crystal, symmetry, case, theory, remark, result
orthorhombic Pca2_1 HfO2 with Al and Ti on 12.5% and 6.25% of the cation sites and compensating V_O on 3.12% of the O sites, -, "unstressed, one Hf26Al4Ti2O62 SQS, uniform polarization inversion, polar → tetragonal → reversed polar", DFT (PBEsol), the same calculation in r2SCAN+rVV10 missed its lab check; the polar phase is strongly distorted; includes an atom's hop to another site; the tetragonal structure is distorted; real films switch at far lower fields, "forward intrinsic coercive field (maximum-slope estimate from the switching path) 20.8 MV/cm; theoretical intrinsic coercivity from the steepest slope of the polarization-reversal path, backward 12.7 MV/cm"
H loss from adsorbed C2H2 to give CHC* and H* on Al/Ni-terminated NiAl(110) with 12.8 atoms/nm² of predeposited Al, -, lateral cell area: 0.94 nm², harmonic transition-state theory on optB88-vdW//rev-vdW-DF2, "the same calculation in rev-vdW-DF2 missed its lab check on clean surfaces' barriers; the barrier may be too high, as the path starts above the reactants' lowest state", log10 of the rate constant of the forward reaction in s⁻¹ at 200 °C -0.8; log10 of the rate constant of the forward reaction in s⁻¹ at 300 °C 1.7; log10 of the rate constant of the forward reaction in s⁻¹ at 400 °C 3.4; log10 of the fraction of gas-phase collisions with the surface that lead to reaction at 300 °C 0.0
cubic GaP, -, "zinc at an interstitial site, q = +2, defect density 1×10²⁰ cm⁻³, RTA at 300 K, without phonon-carrier scattering", HSE06 (partly with r2SCAN force constants) + T-matrix and Boltzmann transport, the same calculation in r2SCAN missed its lab check on dopants that give free carriers; the defect's scattering is probably a little low, vibrational frequency below which modes carry 50% of the phonon heat flux 1.4 THz; phonon mean free path at 50% cumulative thermal conductivity 680 nm
the gas-phase ion-pair formation e⁻ + CrF4 → CrF3⁺ + F⁻ + e⁻, -, -, B2GP-PLYP-D3(BJ)//ωB97X-D3(BJ), not checked against measurements, 0 K thermochemical limit for the reaction 11.76 eV
c-In2O3, -, "carbon dopant on an oxygen site complexed with an oxygen-site vacancy, lowest-energy configuration for each charge state", r2SCAN meta-GGA, not checked against measurements, "defect relaxation volume for q = 0 8.6 Å³; (dE_f/dε_∥)_min over orientations, (001) biaxial strain, tension positive, q = 0 -151 meV/%; (dE_f/dε_∥)_max over orientations, (001) biaxial strain, tension positive, q = 0 -48 meV/%; strain sensitivity of the defect formation energy under [110] uniaxial tensile stress, signed minimum over orientations (q = 0) -60 meV/%; strain derivative of the defect formation energy for uniaxial stress along [110] (tensile strain positive), charge state 0, maximum over defect orientations -9 meV/%"
otherwise clean (001) surface of GaAs in the β2(2×4) structure, -, "reaction H2(g) + Cl* → H* + HCl(g) (exchange with a surface group; the molecule's H atom bonds to the surface group's Cl atom, and the rest of the molecule stays on the surface) at a surface Ga atom at the trench's edge, H on an adjacent As, 2.55 nm² surface cell", ωB97M-V//r2SCAN+rVV10, not checked against measurements, "E_ads before reaction (negative = bound) -0.15 eV; reaction energy from separated reactants to separated products 1.07 eV; energy of the adsorbed products relative to the separated reactants, before desorption 0.61 eV; desorption energy of the gas-phase product 0.45 eV"
ZnGaInO4, P2/m, "nitrogen dopant on an oxygen site complexed with a zinc-site vacancy, ordered cation sublattice, most stable configuration taken separately for each charge state", r2SCAN meta-GGA, the supercell may bias an open shell's anisotropy; not checked against measurements, "strain derivative of the defect formation energy, dE_f/dε, for biaxial tension in the (001) plane, q = -2, EF at the VBM -148 meV/%; ∂E_form/∂ε for [100] uniaxial loading with free lateral relaxation, tensile strain positive, charge -2, Fermi energy at the VBM -36 meV/%"
a free-standing (001) film of 8 cation layers cut from polar orthorhombic (Pca21) HfO2, -, "polar axis c, with 2 × (O replaced by 2 F) on each face per 26 Å² cell, faces named by its polarization as cut", r2SCAN+rVV10, "not checked against measurements; the film left that phase as it relaxed, and what it became depends on the search", "d_7,8 (cation layers numbered from the P+ surface) 2.812 Å"
Ir6 cluster adsorbed on monolayer MoSe2, -, "adsorption only, no surface reaction", DFT (PBEsol), the same calculation in r2SCAN+rVV10 missed its lab check, energy of the heaped or upright form less the flat-lying form -1.47 eV
CH3N(C)CH2* + O* -> CH3N(C)CH* + OH* on Ni (111), -, -, optB88-vdW//rev-vdW-DF2, the same calculation in rev-vdW-DF2 missed its lab check, activation energy relative to the separately adsorbed reactants 1.42 eV
GaN, P63mc, "wurtzite structure, in shear on (11-22) along [-1-123], other stresses relaxed", DFT (PBEsol), -, Cauchy shear stress at 1.4% shear strain 1.68 GPa; Cauchy shear stress at 3.5% shear strain 4.16 GPa; Cauchy shear stress at 7% shear strain 8.07 GPa; Cauchy shear stress at 10.5% shear strain 11.6 GPa; Cauchy shear stress at 14% shear strain 14.6 GPa; Cauchy shear stress at 17.5% shear strain 17.0 GPa
amorphous InGaZnO4 capped with amorphous SiO2, -, In atom (bonded to 5 O at 2.02 to 2.26 Å; 0.7 Å into the amorphous SiO2 from the interface) in a stack, PBEsol ΔSCF on HSE06 geometries, atoms' shifts narrowly missed their lab check; one small model of the interface; includes this model's interface dipole, "In 3d XPS peak shift towards higher binding energy from the average position inside the amorphous InGaZnO4 0.59 eV; In 3d binding-energy shift in the initial-state approximation, referenced to the mean line inside the amorphous InGaZnO4 layer 0.34 eV; ΔBE(In 3d) from final-state screening (vs. a-InGaZnO4 interior average) 0.25 eV"
amorphous In-Ga-Zn oxide (In:Ga:Zn = 2:1:1), -, "O atom (neighbours Ga at 1.92 Å (which has 5 O), In at 2.05 Å (5 O), In at 2.16 Å (6 O); 2.69 Å from the defect) at interstitial H (charge -1; as H on metal; nearest metals Zn at 1.5 Å, Ga at 2.1 Å, In at 2.6 Å, In at 3.2 Å and Ga at 3.5 Å)", r2SCAN meta-GGA, such values missed their lab check; a learned potential made the glass; usually not the lowest form at this charge, ¹⁷O C_Q 4.94 MHz; asymmetry parameter of the nuclear quadrupole interaction 0.20
wurtzite Zn0.67Mg0.33O with 4.17% Sr on the cation sublattice, -, "no applied stress, one SQS realization with cell contents Zn30Mg16Sr2O48", HSE06 hybrid DFT, not checked against measurements, clamped static relative permittivity perpendicular to the c axis 7.17; ε∥(0) for E ∥ c at fixed strain 8.29
gas-phase reaction Al(acac)(CH3)2 → Al(acac)(CH3) + CH3, -, acac: acetylacetonate, ωB97M-V//PBE0-D3(BJ), not checked against measurements, ΔH_rxn at 298 K 333.4 kJ mol⁻¹
3C-SiC (space group F-43m) with 1.56% of the C atoms replaced by Bi (7.6×10²⁰ cm⁻³), -, "periodically repeated neutral dopants, lattice constants fixed at the undoped r2SCAN values, no SOC", HSE06 on r2SCAN geometries, this method missed its lab check, electron optical effective mass 0.324 m₀; intraband plasma frequency 1.79 eV
clean Mo(110), -, "bis(tert-butylimido)bis(dimethylamido)molybdenum adsorbed on a full inhibitor layer of bis(dimethylamino)dimethylsilane (bound by SiMe2(NMe2)2 → SiC6H17N2* + ½ H2; 2.0 per nm²), less one molecule per cell,, slab cell with a surface area of 1.54 nm²", transition-state theory on r2SCAN+rVV10, "not checked against measurements; the inhibitors move aside, over an unknown barrier; with estimated vibrations", "Arrhenius activation energy for molecular desorption (250 °C) 1.59 eV; log10 A (s⁻¹), molecular desorption, 250 °C 23.3; log10 of the rate coefficient for molecular desorption in s⁻¹ at 150 °C 4.3; log10 of the rate coefficient for molecular desorption in s⁻¹ at 250 °C 7.9; log10 of the rate coefficient for molecular desorption in s⁻¹ at 350 °C 10.4"
acid hydrolysis of the Si–N bond in SiH2(NH2)-NHSiH3 (a cluster model of H-rich nitride or polysilazane) by H3O⁺ in aqueous solution, -, "3 extra explicit H2O, [etchant] = 1 M, associative pathway", ωB97M-V/SMD//B3LYP-D4, "this method missed its lab check; no saddle was found, so a constrained structure stands in for it", G(TS1) − G(separated reactants) for Si–O formation at 25 °C 0.0 kJ mol⁻¹; free energy of the Si–N bond-breaking transition state TS4 relative to the isolated reactants at 25 °C -24.3 kJ mol⁻¹
c-BN, -, ruthenium at an interstitial site, G0W0 from r2SCAN + r2SCAN relaxation energies, a lower state may be missing; not converged with the cell's size; less sure for a partly filled d or f shell; a charge may not be stable; the host's gap may be too narrow; not checked against measurements, (0/+) donor level above the valence band 4.06 eV
"aqueous-phase hydrolysis of the Si–O linkage in Si(CH3)3-OSiH3, a cluster mimicking a low-dielectric-constant organosilicate, with the assistance of NH3", -, "3 more waters included explicitly, 1 mol dm⁻³ etchant, proceeds directly with no adduct", ωB97M-V/C-PCM//B3LYP-D4, this method missed its lab check; the change with temperature is unreliable, common logarithm of the transition-state theory (TST) rate per bond per second in 1 molar etchant at 80 °C -3.9
substitutional fluorine impurity (F_O) in an amorphous oxide of In and Ga in the atomic ratio 3:1, -, "where the host O had bonds of 1.95 Å to Ga and 2.14, 2.26 and 2.45 Å to In, Fermi level at the bottom of the conduction band, with respect to 1/2 F2 and 1/2 O2", HSE06 (relaxed in HSE06), a learned potential made the glass; not checked against measurements; one site in one model, formation energy of the defect in the +1 charge state -1.10 eV
a-Al2O3 with an OH site density of 7.2 sites/nm², -, "reaction O-H* + Ru(tmm)(CO)3 → O-Ru(CO)3(tmm·H)* (Ru(tmm)(CO)3 = tricarbonyl(trimethylenemethane)ruthenium) at a full inhibitor layer of (dimethylamino)trimethylsilane (bound by SiMe3(NMe2) + H* → SiC3H9* + C2H7N; 2.7 per nm²), slab cell with a surface area of 1.11 nm²", r2SCAN+rVV10, one patch of a glass that a learned potential made; the slab has a lower form, transition-state H–C distance (reacting atoms) 1.30 Å; transition-state Ru–O distance (reacting atoms) 3.42 Å; transition-state O–H distance (reacting atoms) 1.50 Å; transition-state Ru–C distance (reacting atoms) 2.38 Å
wurtzite AlN with Ca on 16.7% of the cation sites and Ti on 16.7% of the cation sites, -, "(0001) film at +2% biaxial strain, one quasi-random Al32Ca8Ti8N48 cell", r2SCAN+rVV10, -, average Born effective charge of N perpendicular to the c axis -2.71 e; mean c-axis Born effective charge of N -2.86 e
HF-mediated B–O bond cleavage of [B(OH)3-OH]⁻ in water, -, "3 extra explicit H2O, [etchant] = 1 M, dissociative mechanism", ωB97M-V/SMD//B3LYP-D4, this method missed its lab check, "reactant-complex free energy at 25 °C, referenced to the free reactants 1.9 kJ mol⁻¹; Gibbs energy of the first transition state relative to the separated reactants (B-O breaks, 25 °C) 7.5 kJ/mol; free energy of the bond-cleaved intermediate (no replacement group bound) with respect to the isolated reactants at 25 °C -27.4 kJ mol⁻¹; free energy of the second transition state (formation of the B–F bond) relative to the isolated reactants at 25 °C -2.0 kJ mol⁻¹; G(product complex) − G(separated reactants) at 25 °C -26.2 kJ mol⁻¹"
free pair of neutral manganese and krypton atoms, -, "lowest state found, impact parameter b = 0, vs. Ecm", scalar-relativistic Hartree-Fock, not checked against measurements, apsis of the collision at 1 eV 2.647 Å; apsis of the collision at 3 eV 2.144 Å; apsis of the collision at 10 eV 1.723 Å; apsis of the collision at 30 eV 1.386 Å; apsis of the collision at 100 eV 1.058 Å; apsis of the collision at 300 eV 0.809 Å
second intermediate in the aqueous cleavage of the Si-Cl bond of SiCl2(OH)-Cl by water (helped by HF), -, "3 further explicit waters, etchant at 1 mol/L, associative path; at this point: adduct", B3LYP-D4/C-PCM, -, internuclear distance of the scissile Si–Cl bond to the leaving group 2.188 Å
amorphous In-Ga-Zn-O (In:Ga:Zn = 1:1:2), -, "Ga atom (neighbours O at 1.82, 1.85, 1.85 and 1.86 Å; nearest metal Ga at 3.06 Å; 2.46 Å from the defect) at interstitial H (charge 0; as H on metal; nearest metals Zn at 1.7 Å, Ga at 2.0 Å, Zn at 2.3 Å, Ga at 2.5 Å and Ga at 3.4 Å)", LAK on r2SCAN geometries, a learned potential made the glass; the structure isn't a minimum in HSE06; the isotropic part lacks core polarization; this form is never the stable one in HSE06, ⁶⁹Ga isotropic hyperfine coupling constant -37.5 MHz; smallest-magnitude principal value of the ⁶⁹Ga hyperfine tensor -36.9 MHz; intermediate-magnitude principal value of the ⁶⁹Ga hyperfine tensor -37.2 MHz; ⁶⁹Ga HFC tensor principal value of greatest magnitude -38.3 MHz
gas-phase reaction SiCl3OCH(CH2N(CH3)2)(CH3) → CH3N(CH2)CH3 + SiCl3OCHCH3, -, -, a collision-limit estimate on ωB97M(2)//PBE0-D3(BJ) with Lindemann falloff, not checked against measurements, "log10 of an upper bound on the rate constant in s⁻¹ at 300 °C, in 100 Pa of N2 -9.8"
Al(CH3CH(CH2)CH3)2Cl* → Al(CH3CH(CH2)CH3)2* + Cl* on the Al/Rh-terminated RhAl(110) surface, -, -, rev-vdW-DF2, this method missed its lab check; an adsorbate has partly split, activation energy from the adsorbed reactant 0.25 eV
the product complex of the gas-phase ligand exchange SiH(N(CH3)2)3 + Al(CH3)3 → Si(CH3)(N(CH3)2)3 + AlH(CH3)2, -, singlet, PW6B95-D3(BJ)//ωB97X-D3(BJ), not checked against measurements, ΔH(298 K) relative to separated reactants -98.3 kJ mol⁻¹
PdMg3, P63/mmc, structure optimized with r2SCAN, DFT (PBEsol), -, Sharvin conductance per unit area through the (0001) plane 0.793 ×10¹⁵ S/m²; Sharvin conductance per unit area through the (10-10) plane 0.744 ×10¹⁵ S/m²; Sharvin conductance per unit area through the (11-20) plane 0.725 ×10¹⁵ S/m²; Sharvin conductance per unit area through the (10-11) plane 0.778 ×10¹⁵ S/m²
bare TiN(100), -, "surface Ti atom (bonded to 5 N, and to N of the adsorbate; 0.1 Å below the adsorbate-free surface's top heavy atom) beside intact adsorbed N2, coverage 0.86 per nm²", RPBE ΔSCF on r2SCAN+rVV10 geometries, "its lab check passed, but had no case like this; its calibration, in a metal, may not carry over", Fermi-referenced Ti 2p3/2 XPS binding energy calibrated to a single measured peak 454.69 eV